Calculated properties

We ran RPBE//rev-vdW-DF2 on CH₃ on the hfac-covered Rh(211) surface (1.7 hfac nm⁻²) (1.78 nm² cell, hfac: hexafluoroacetylacetonate) (remark: the same calculation in rev-vdW-DF2 missed its lab check on clean surfaces; the layer has a lower arrangement that the search missed; the search may have missed a lower arrangement of the layer) and found that its surface binding energy of the adsorbate, E_b (negative if bound) is -1.92 eV.
We ran B2GP-PLYP-D3(BJ)//ωB97X-D3(BJ) on the gas-phase ion-pair dissociation e⁻ + AsCl₂(NiPr₂) → AsCl(NiPr₂)⁺ + Cl⁻ + e⁻ (remark: not checked against measurements) and found that its minimum energy thermochemically required for the reaction at 0 K is 6.22 eV.